Calculations on La₄SiO₂ (R-3m) with r²SCAN yield a bulk modulus of 64 GPa. With r²SCAN, we obtain for stannite Cu2ZnGeSe4 (I-42m) a bulk modulus of 68 GPa.